{"formula": "BaCu3O4", "sg": "Cmmm", "xc": "r2SCAN", "calculated min. direct gap [eV]": 1.05}
{"formula": "SbCNCl6", "sg": "I4", "xc": "HSE06", "calculated min. direct gap [eV]": 3.41}
{"formula": "Hg4AsCl4", "sg": "C2/m", "xc": "HSE06", "calculated min. direct gap [eV]": 2.30}
{"formula": "Ra2HgWO6", "sg": "I4/m", "xc": "r2SCANh", "calculated min. direct gap [eV]": 3.97, "crystal density [g/cm^3]": 10.00, "formation energy ΔEcp relative to the most competing phases [meV/atom]": 34}